When MoO2(HBr)(NH2) adsorbed on Mo/N-terminated β-Mo2N(001) is calculated with RPBE//rev-vdW-DF2 (remark: the same calculation in rev-vdW-DF2 missed its lab check; some starts fell apart, so it may be short-lived), the reaction energy of formation from solid molybdenum and the gases HBr, NH3, H2O and H2 is -1.90 eV. We ran rev-vdW-DF2 on the surface reaction cyclo[C(CHCH3)CHCHCHCH]* → cyclo[C(CHCH2)CHCHCHCH]* + H* on a δ-Ni2Si(100) surface terminated by Ni (axes chosen so that b < a < c) (remark: not checked against measurements) and found that its ΔrE for separately adsorbed species is 0.17 eV. We ran RPA+rSE@PBEsol//r2SCAN+rVV10 on SiH4 on the bare GaAs(110) surface (coverage 0.74 × 10¹⁴ cm⁻², molecular state) (remark: not checked against measurements) and found that its E_slab+ads − E_slab − E_ads,free is -0.30 eV. When a surface Al atom (bonded to F and 3 N; 1.7 Å below the adsorbate-free surface's top heavy atom; one of 2 alike) beside intact adsorbed HfCl4 on (0001)-oriented AlN with three-quarters of a monolayer of fluorine atoms, referenced to the topmost aluminum layer (at a coverage of 1.00/nm²) is calculated with r2SCAN ΔSCF on r2SCAN+rVV10 geometries (remark: its lab check passed, but had no case like this; the slab has an unscreened polarization field; the slab's own field lowers the top's lines by roughly 0.55 eV against the substrate's; its calibration, in a metal, may not carry over; a bond of the surface opens), the Al 2p3/2 core-electron binding energy (CEBE) from the adsorbate-free substrate's vacuum level on a scale anchored to one measured line is 79.74 eV. We ran rev-vdW-DF2 on the band of the O-H stretch of hydrogen-bonded OH bonded to Si (the 2nd highest in wavenumber of 3 such; one mode per cell) at the reacting site before the step O-H* + SiMe3Cl → O-SiMe3* + HCl on amorphous SiO2 surface carrying 4.1 × 10¹⁴ OH/cm² (lateral cell size 1.5 nm²) (remark: one small patch, and a learned potential made the glass) and found that its mean length of the bonds involved in the stretch is 0.985 Å. We ran HSE06 ΔSCF on r2SCAN+rVV10 geometries on an In atom (bonded to 3 C, and to O of the surface) of intact adsorbed InEt3 on non-crystalline InGaZnO4 carrying 6.9 OH per nm² of surface (at a coverage of 0.86/nm²) (remark: its lab check passed, but had no case like this; one small patch, and a learned potential made the glass; the surface is metastable, as it has a lower form) and found that its ΔEB(In 3d5/2) relative to the substrate line is -0.65 eV. We ran PBE0-D3(BJ)//ωB97X-D3(BJ) on dissociative electron capture by gaseous AlH3(C2H4) to give AlH2(C2H4) + H⁻ (remark: not checked against measurements) and found that its thermodynamic threshold energy at 0 K is 2.02 eV. When the gas-phase reaction Pt(iPr-amd)2 + H2O → Pt(OH)(iPr-amd) + HiPr-amd (iPr-amd: N,N'-diisopropylacetamidinato) is calculated with PBE0-D3(BJ), the modulus of the imaginary harmonic frequency of the transition structure is 169 cm-1, the O···H separation in the TS structure for the bond undergoing scission is 0.994 Å, the Pt···N separation in the TS structure for the bond undergoing scission is 2.571 Å, the N-H distance of the forming bond at the TS is 1.724 Å and the Pt-O distance of the forming bond at the TS is 2.629 Å.